Computed values

Formula	Space group	Case	Functional	Remark	Result
YCoRh intermetallic	Imma	-	r²SCAN + SOC	-	MAE density 0.082 MJ/m³; E_MCA 0.026 meV per magnetic atom; magnetocrystalline anisotropy field μ₀H_A 0.50 T; dimensionless magnetic hardness (κ) 0.78; theoretical maximum energy product 34 kJ/m³
copper molybdenum oxide Cu2MoO4	Fd-3m	-	GW (G₀W₀@r²SCAN)	-	calculated band-gap energy 1.39 eV
In2GeS4	Pnma	Mn on Ge's site, in the growth that favours it most	r²SCAN with HSE06 band edges	-	defect formation energy with EF halfway between the VBM and CBM 0.66 eV
amorphous O71.43Ta28.57	-	point defect Co_i	HSE06	this method missed its lab check; a learned potential made the glass; only 3 of 6 sites gave a value	standard deviation of the vertical 0 → +1 trap level above the valence band edge, taken over sites 0.47 eV
Ca8PN4	F-43m	-	r2SCAN	-	V/N 22.5 Å^3/atom
AgAuAl intermetallic	I4mm	-	r2SCAN	-	electric field gradient Vzz at Au -14.2 ×10²¹ V/m²; electric field gradient asymmetry η at the gold nucleus 0.00; magnitude of CQ(Au) 188 MHz; max. NQR freq. (Au) 94.1 MHz
C6H8Br2HgN2	P-1	-	r²SCAN+rVV10	-	electric field gradient Vzz at Hg -34.1 ×10²¹ V/m²; electric field gradient asymmetry η at the mercury nucleus 0.42; magnitude of CQ(Hg) 319 MHz; max. NQR freq. (Hg) 164 MHz
Rb2Cu3AcF12	R-3m	-	r2SCAN	-	electric field gradient Vzz at Rb 0.03 ×10²¹ V/m²